Simulation summary

Calculations on the reaction MoH3(g) + e⁻ → MoH2⁺(g, rearranged) + H⁻(g) + e⁻ with ωB97M-V//ωB97X-D3(BJ) (remark: not checked against measurements) yield a thermodynamic threshold (T = 0 K) of 8.69 eV.